Computed values

Task: estimate the r2SCAN + Landauer transport result for Mn at the Σ5 (210)[001] symmetric tilt grain boundary in fcc Cu (substituting for Cu, 3.5 solute atoms per nm²) (remark: this method missed its lab check on pure metals' clean boundaries; what a magnetic solute adds depends strongly on the functional; may not be converged).
Answer: increase in resistance-area product over the clean boundary 0.093 fΩ m², resistance–area product (RA) 0.235 fΩ m², mean electron reflection probability 21.3 % and Landauer conductance per unit cross-sectional area 0.9102 ×10¹⁵ S/m²

Task: estimate the r2SCAN + Landauer transport result for Ag at the (10-12)[1-210] symmetric tilt grain boundary in hcp Ru (substituting for Ru, 5.84 solute atoms per nm²) (remark: this method missed its lab check on pure metals' clean boundaries; may not be converged).
Answer: increase in resistance-area product over the clean boundary 0.318 fΩ m², resistance–area product (RA) 0.863 fΩ m², mean electron reflection probability 60.0 % and Landauer conductance per unit cross-sectional area 0.6959 ×10¹⁵ S/m²

Task: estimate the LAK + Landauer transport result for F at the asymmetric 52.2° grain boundary (3 -4 0)/(2 -11 10) (Σ75) in bcc Mo (lowest arrangement found, 2.69 solute atoms per nm²) (remark: the same calculation in r2SCAN missed its lab check on pure metals' clean boundaries; the solute changed the boundary's structure; a lower structure may exist).
Answer: increase in resistance-area product over the clean boundary 0.157 fΩ m², resistance–area product (RA) 1.16 fΩ m², R̄ (incident from (3 -4 0) grain) 57.1 %, R̄ (incident from (2 -11 10) grain) 56.4 % and Landauer conductance per unit cross-sectional area 0.4912 ×10¹⁵ S/m²